Compound & Symmetry & System & Method & Remark & Result \\
\hline
Ni$_{3}$Cu$_{3}$Sn$_{2}$ & Pm, No. 6 & at 9 GPa & r²SCAN & - & DOS near E$_{F}$ (about ±0.2 eV) 0.453 states/eV per atom \\
Pb & Im-3m & - & PBEsol & - & DOS near E$_{F}$ (about ±0.2 eV) 0.582 states/eV per atom; average Fermi velocity 13.29 10⁵ m/s \\
CuIn$_{4}$ & I4/mmm, No. 139 & +3% [100] uniaxial strain & r²SCAN & - & DOS near E$_{F}$ (about ±0.2 eV) 0.379 states/eV per atom \\
Ta$_{2}$NbN$_{3}$ & P$\bar{6}$, No. 174 & (10$\bar{1}$0) plane strained biaxially by +2% & PBEsol & doubtful: the average over energy may be far from the value at the Fermi level itself, and can even change the other way & DOS near E$_{F}$ (about ±0.2 eV) 0.115 states/eV per atom \\
TiNbCN & P4/mmm, No. 123 & - & WC & - & DOS near E$_{F}$ (about ±0.2 eV) 0.388 states/eV per atom; average Fermi velocity 7.089 10⁵ m/s \\
CrFe$_{2}$Ni & P4mm, No. 99 & - & LDA & - & DOS near E$_{F}$ (about ±0.2 eV) 1.683 states/eV per atom; average Fermi velocity 2.112 10⁵ m/s; spin polarisation near the Fermi level -1.52 %; largest local magnetic moment (spin contribution) 2.147 μ_B \\
NbPBr & P-6m2 & - & PBE+rVV10L & doubtful & DOS near E$_{F}$ (about ±0.2 eV) 0.398 states/eV per atom \\
Sn$_{2}$CGe & R3m, No. 160 & +2% [1$\bar{1}$00] uniaxial strain, lateral dimensions fixed & optB88-vdW & - & DOS near E$_{F}$ (about ±0.2 eV) 0.183 states/eV per atom; average Fermi velocity 4.347 10⁵ m/s \\
WMo & Cmmm, No. 65 & (010) plane strained biaxially by +4.5% & r²SCAN & - & DOS near E$_{F}$ (about ±0.2 eV) 0.512 states/eV per atom; average Fermi velocity 8.050 10⁵ m/s \\
Zr2Ti2CN3 & R-3m & +1.5% biaxial strain in the (0001) plane & PBEsol & - & DOS near E$_{F}$ (about ±0.2 eV) 0.337 states/eV per atom; E$_{strained}$ − E$_{unstrained}$ 7.099 meV atom⁻¹; average in-plane normal stress (+ tensile, − compressive) 7.104 GPa \\
WMoSi$_{4}$ & C2/m, No. 12 & (001) plane strained biaxially by -2% & PBE & - & DOS near E$_{F}$ (about ±0.2 eV) 0.088 states/eV per atom \\
AuScNI & R3m, No. 160 & in the AuGaNI lattice & LDA & doubtful: it relaxed to a cell whose proportions differ from the given one's by over 8% & DOS near E$_{F}$ (about ±0.2 eV) 0.716 states/eV per atom; average Fermi velocity 3.465 10⁵ m/s \\
TaIr3 & Pm-3m & on the lattice of FeIr3 & vdW-DF-cx & - & DOS near E$_{F}$ (about ±0.2 eV) 0.321 states/eV per atom; average Fermi velocity 6.850 10⁵ m/s; Voigt–Reuss–Hill shear modulus 293.8 GPa; VRH-averaged elastic modulus E 741.2 GPa; elastic stiffness constant C$_{11}$ 791.3 GPa; elastic stiffness constant C$_{12}$ 381.6 GPa \\
YNi2Si2 & I4/mmm & - & PBE & - & DOS near E$_{F}$ (about ±0.2 eV) 0.634 states/eV per atom; Voigt–Reuss–Hill shear modulus 72.09 GPa; VRH-averaged elastic modulus E 183.8 GPa; elastic stiffness constant C$_{11}$ 235.3 GPa; elastic stiffness constant C$_{12}$ 62.97 GPa; elastic stiffness constant C$_{13}$ 102.3 GPa \\
half-Heusler MgCuBi & - & - & PBE & - & DOS near E$_{F}$ (about ±0.2 eV) 0.188 states/eV per atom; average Fermi velocity 8.093 10⁵ m/s \\
In3Sn & Cmmm & -1.5% biaxial strain in the (010) plane & PBE & - & DOS near E$_{F}$ (about ±0.2 eV) 0.452 states/eV per atom; average Fermi velocity 9.740 10⁵ m/s; average in-plane normal stress (+ tensile, − compressive) -0.991 GPa \\
FeCoNiPb & F-43m & - & PBE & - & DOS near E$_{F}$ (about ±0.2 eV) 1.277 states/eV per atom; average Fermi velocity 2.008 10⁵ m/s; spin polarisation near the Fermi level -64.74 %; largest local magnetic moment (spin contribution) 2.901 μ_B \\
Hg$_{2}$PbP$_{2}$ & P$\bar{4}$m2, No. 115 & at 3 GPa & AM05 & - & DOS near E$_{F}$ (about ±0.2 eV) 0.417 states/eV per atom \\
TaMoIrCo5 & Amm2 & +1% biaxial strain in the (001) plane & r²SCAN & doubtful & DOS near E$_{F}$ (about ±0.2 eV) 0.631 states/eV per atom; spin polarisation near the Fermi level -10.50 %; largest local magnetic moment (spin contribution) 1.213 μ_B \\
Sn$_{2}$GeSi & Pmm2, No. 25 & +1% [001] uniaxial strain & rSCAN & doubtful & DOS near E$_{F}$ (about ±0.2 eV) 0.049 states/eV per atom \\
Ag2Cu3AuSn2 & Pm & on the lattice of Ag2Cu3NiSn2 & r²SCAN & - & DOS near E$_{F}$ (about ±0.2 eV) 0.222 states/eV per atom \\
LaMnCo & Imma & -1.5% biaxial strain in the (001) plane & PBE & - & DOS near E$_{F}$ (about ±0.2 eV) 0.888 states/eV per atom; spin polarisation near the Fermi level -9.78 %; largest local magnetic moment (spin contribution) 2.782 μ_B; E$_{strained}$ − E$_{unstrained}$ 2.273 meV atom⁻¹; average in-plane normal stress (+ tensile, − compressive) -1.317 GPa \\
TiW & Pm$\bar{3}$m, No. 221 & -1.2% [111] uniaxial strain & RPBE & - & DOS near E$_{F}$ (about ±0.2 eV) 1.718 states/eV per atom; average Fermi velocity 4.334 10⁵ m/s; E$_{strained}$ − E$_{unstrained}$ 1.203 meV atom⁻¹; uniaxial stress σ (positive in tension) -1.718 GPa \\
MnZnTe$_{2}$ & P$\bar{3}$m1, No. 164 & - & optB88-vdW & not the ground state & DOS near E$_{F}$ (about ±0.2 eV) 0.365 states/eV per atom; average Fermi velocity 3.681 10⁵ m/s; spin polarisation near the Fermi level 9.79 %; largest local magnetic moment (spin contribution) 4.417 μ_B \\